According to PBEsol on HSE06 geometries, an Ag substitutional in cubic diamond (carbon) (charge +1, spin 1, about C3v symmetry, nucleus: C with 3 C at 1.50 Å and 1 Ag at 1.90 Å, 3.03 Å from the atom with the most spin) has a ¹³C Fermi contact term a of -1.87 MHz, a b(¹³C) (where A∥ = a + 2b) of -1.17 MHz and a Voronoi atomic spin population ρ of -0.006 electrons.
According to r2SCAN on HSE06 geometries, B on Si's site next to Cl on C's site in 4H-SiC [P63mc] (4H polytype, charge -1, spin 1/2, on the hexagonal site of C and the quasi-cubic site of Si, about C1 symmetry, nucleus: C with 4 Si at 1.88 to 1.89 Å, 4.42 Å from the atom with the most spin) (remark: in a test radical the isotropic part was over 25% off the all-electron value) has a ¹³C Fermi contact term a of 23.6 MHz and a b(¹³C) (where A∥ = a + 2b) of 1.48 MHz.